Task: estimate the GGA-PBEsol result for Al5As2Sb3 in R-3m (-2% [0001] uniaxial strain).
Answer: average volume per atom 20.9 Å³/atom

Q: What does rVV10 give for Cu4Si in I4/m (+1% [110] uniaxial strain)?
A: The electronic DOS in a window of about ±0.2 eV centered on the Fermi energy is 0.257 states/eV per atom.